First-principles data

- Ga3 Mn1 [Pnma]: r2SCAN slope of ln(magnetic moment) vs. ln(volume) 1.68, K 64.5 GPa
- La2Pd4ZnP3 [P-4m2]: r2SCAN mean net atomic charge of La from Bader analysis 1.63 e, mean net atomic charge of Pd from Bader analysis -0.43 e, mean net atomic charge of Zn from Bader analysis 0.29 e, mean net atomic charge of P from Bader analysis -0.60 e
- TlRuV2O8 [C2/m]: r2SCAN shortest V–O bond length 1.61 Å, shortest Ru–O bond length 1.92 Å, shortest Tl–O bond length 2.89 Å
- Li7Co3Mn2O12 [C2/m]: r2SCAN+U net spin moment 0.25 Bohr magnetons per atom
- In2 Li2 S1 Te3 [C2]: r2SCAN+rVV10 mean Li Bader volume 4.0 Å³, mean In Bader volume 23.1 Å³, mean Te Bader volume 49.1 Å³, mean S Bader volume 37.2 Å³
- Cs3Ca2Br3Cl4 [Immm]: r2SCAN+rVV10 shifted to the HSE06 gap static refractive index n(0) 1.66, optical permittivity ε_opt 2.77, n at 589 nm 1.69, Δn (long-wavelength limit) 0.011, birefringence Δn at 589 nm 0.012, Abbe value 41
- Sr2Rh4InSb3 [P-4m2]: r2SCAN saturation magnetisation μ_0M_s 0.031 T, spin polarization P at the Fermi energy 7 %
- F6 Np1 Zn1 [Fm3̄m]: r2SCAN+U mean net atomic charge of Zn from Bader analysis 1.58 e, mean net atomic charge of Np from Bader analysis 2.84 e, mean net atomic charge of F from Bader analysis -0.74 e
- Cs4 F5 Rb1 [I4/m]: r2SCAN mean Cs Bader volume 35.8 Å³, mean Rb Bader volume 27.5 Å³, mean F Bader volume 18.2 Å³
- F9 K1 Zn3 [P6/mmm]: r2SCAN ΔH_f -2.26 eV atom⁻¹
- Br4 Rb1 S1 Ta1 [C2]: r2SCAN+rVV10 shifted to the HSE06 gap n (λ = 589 nm, E at 50° to a) 2.18, principal index of refraction at λ = 589 nm with vibration direction 30° from c 2.22, RI at 589 nm (along b) 2.33
- Ca3 Hf1 N6 Zr2 [C2/m]: r2SCAN average volume per atom 13.2 Å³ per atom